DFT results

Ba2TbSbO6 (Fm-3m), (110)-oriented surface, 8.9 Å thick; PBEsol (remark: doubtful: the run may have ended in a false, metastable or unconverged electronic or spin state); work function Φ: 3.46 eV
YNiAu (P21/c), (001) surface, 3.4 Å film; PBEsol; work function Φ: 3.61 eV
UFeSi (Pnma), (010)-oriented surface, 7.7 Å thick; LDA; work function Φ: 4.37 eV
Ti5Ru3 (P4/mmm), (110)-oriented surface, 8.6 Å thick; SOGGA; work function Φ: 4.32 eV
VPt4Pd2 (C2/m), (100)-oriented surface, 8.6 Å thick; r2SCAN+SOC; work function Φ: 4.87 eV
AuAg4 (R-3m), (10-11)-oriented surface, 4.9 Å thick; HSE12s; work function Φ: 4.37 eV
HfZrRuCo (F-43m), (110)-oriented surface, 6.7 Å thick; LDA; work function Φ: 4.04 eV
ZrPdGe (Pnma), (001)-oriented surface, 15.4 Å thick; r2SCAN; work function Φ: 3.55 eV